RhSb in P6_3/mmc, hexagonal by r²SCAN+rVV10 → net moment 0.00 μB per atom
ordered PbTe0.5Se0.5 in R-3m, rhombohedral by r²SCAN+rVV10 (remark: without LO-TO splitting) → top optical phonon 126 cm⁻¹
Cu2Th3P2O4 in I4/mmm by DFT-r2SCAN → volume 15.4 Å³ per atom
TlCsTe2 in I-4m2, tetragonal by DFT-HSE06 → computed band gap 0.73 eV
LiPO3 in Cc by r²SCAN+rVV10 → density 2.11 g/cm³, energy above competing phases 32 meV/atom, cohesive energy 5.20 eV/atom [lab value: LiPO3 (phase not stated): density 2.55 g/cm³ (powder, 293 K)]
PdCuCs3S4 in Cmc2_1, orthorhombic, element: Cu by harmonic phonons in HSE06 (as a correction to r²SCAN's) → root-mean-square displacement of Cu along one axis at 0 K by HSE06 0.047 Å, root-mean-square displacement of Cu along one axis at 298 K by HSE06 0.131 Å
HfUC2 in P4/mmm, tetragonal by DFT-r2SCAN → net moment 0.00 μB per atom
Hg2UO4 in P2/m by r²SCAN+rVV10 → mean electron mass 1.87 electron masses
Be2RhFe in Fm-3m, cubic by DFT-r2SCAN → volume 10.2 Å³ per atom
RuNi2LaB2 in Cccm, orthorhombic by DFT-r2SCAN → computed band gap 0.00 eV
ZnYSi in P-6m2, hexagonal by DFT-PBEsol → phonon-limited resistivity at 300 K along the best direction 17.93 μΩ cm, ratio of the highest to the lowest resistivity by direction 1.86, phonon-limited resistivity at 77 K by Ziman's formula 3.36 μΩ cm, rise of the phonon-limited resistivity with temperature at 300 K 0.37 % per K, Drude lifetime of the electrons at 300 K 11.0 fs, plasma energy in PBEsol 4.59 eV
SnAu2Y2 in P4_2/mnm, tetragonal by DFT-r2SCAN → energy of formation -0.92 eV per atom
Al3Li5Si2P2 in P-4m2, tetragonal by DFT-r2SCAN → electronic permittivity by r2SCAN 9.49
L-SbOF in Pnma, orthorhombic by r²SCAN+D4 → highest vibration at Γ, without the longitudinal shift 671 cm⁻¹, frequency of the strongest Raman line 421 cm⁻¹, scattering efficiency of the strongest Raman line above 50 cm⁻¹ 580.7 10⁻⁹ per cm and steradian, scattering efficiency of all the Raman lines above 50 cm⁻¹, longitudinal ones aside 1563.6 10⁻⁹ per cm and steradian, share of the strongest Raman line in the area of all above 50 cm⁻¹, longitudinal ones aside 37 %
Ag3Mg in P6_3/mmc, hexagonal by phonons alone in r²SCAN, at 300 K → mean free path of electrons at 300 K in r2SCAN 32.4 nm
Ba3CoC3N3 in P6_3/m, hexagonal by DFT-r2SCAN → volume 20.6 Å³ per atom
Cs2HgF4 in I4/mmm by DFT-r2SCAN → static permittivity 10.4
PtTeSe in P3m1, trigonal by optB86b-vdW → volume 22.6 Å³ per atom
IrRhSc2 in P4/mmm, tetragonal by DFT-r2SCAN → energy of formation -1.10 eV per atom
GaICl4 in C2 by rev-vdW-DF2 → net moment 0.00 μB per atom
YSiTe3 in R-3, rhombohedral, temperature: 300 by Boltzmann equation in PET-MAD, on a structure that the potential relaxed and DFT didn't → share of the lattice thermal conductivity that is tunnelling between modes at 300 K by the Boltzmann equation in a learned potential 2 %, share of the heat-carrying phonons' scattering that is by four-phonon collisions at 300 K by the Boltzmann equation in a learned potential 8 %, free path beyond which half of the heat is carried at 300 K by the Boltzmann equation in a learned potential 65.2 nm
ScOBr in Pmmn, orthorhombic by an independent-particle absorption spectrum (r²SCAN+rVV10, shifted to HSE06's gap) → birefringence at 589 nm 0.187, refractive index at 589 nm 1.98, computed height of the onset of absorption above the band gap 0.30 eV
Sr4Al6WO16 in I-4 by r²SCAN, of the electrons alone, at long wavelengths → refractive index 1.619, birefringence 0.005
ReW4P4 in I4/m, tetragonal by PET-OMAD → rise of pressure for each kelvin at fixed volume and 300 K by a learned potential 4.23 MPa/K
RbPt in Cmcm by r²SCAN+rVV10 → energy of formation 0.01 eV per atom
stannite-type ZnCu2SiSe4 by DFT-r2SCAN → density 5.27 g/cm³, energy above competing phases 6 meV/atom, cohesive energy 3.49 eV/atom [lab value: ZnCu2SiSe4 (orthorhombic, Pmn21): density 5.22 g/cm³]
Sr2Ti2O5 in P4/mmm by DFT-r2SCAN → volume 13.2 Å³ per atom
SnSrNa2S4 in I-42m, tetragonal by r²SCAN, of the electrons alone, at long wavelengths → refractive index 2.053, birefringence 0.035
HfTi2Os3 in P4/mmm by phonons alone in r²SCAN, at 300 K → mean free path of electrons at 300 K in r2SCAN 58.7 nm
PdZr4P in P4/mcc, tetragonal by DFT-r2SCAN → net moment 0.00 μB per atom
GaZnK2H2 in R3m, rhombohedral by DFT-r2SCAN → volume 21.8 Å³ per atom
Cu2CaP2 in I4/mmm, tetragonal by r²SCAN+rVV10 → field gradient Vzz at Cu -0.50 10²¹ V/m², asymmetry η of the gradient at Cu 0.00, quadrupole resonance frequency of ⁶³Cu 1.34 MHz, quadrupole coupling of ⁶³Cu 2.68 MHz